First-principles data

Calculations on calcium-doped ZnO, hexagonal BN-like polymorph with planarity enforced, 25% cation-site doping (zero pressure, one Zn₃₆Ca₁₂O₄₈ SQS) with r²SCAN (remark: not checked against measurements) yield an energy relative to the wurtzite phase of 80.6 meV per formula unit.
Calculations on zincblende AlN with 4.17% Yb cation substitution (zero pressure, one Al₄₆Yb₂N₄₈ SQS) with r2SCAN+rVV10 (remark: not checked against measurements) yield an energy relative to the wurtzite phase of 55.0 meV per formula unit.
With r2SCAN+rVV10, we obtain for a rocksalt (RS) Al₀.₆₇Sc₀.₃₃N supercell with substitutional doping of 2.08 Be per 100 cations and 2.08 O per 100 anions (zero pressure, one Al₃₁Sc₁₆BeN₄₇O SQS) (remark: this method missed its lab check) an energy relative to the wurtzite phase of 107.9 meV per formula unit.
Calculations on Al-doped rocksalt Ga₀.₇₅Sc₀.₂₅N with 33.3% of the cation sites substituted (zero pressure, one Ga₂₀Al₁₆Sc₁₂N₄₈ SQS) with HSE06 on r2SCAN+rVV10 geometries (remark: the same calculation in r2SCAN+rVV10 missed its lab check) yield an energy relative to the wurtzite phase of 385.9 meV per formula unit.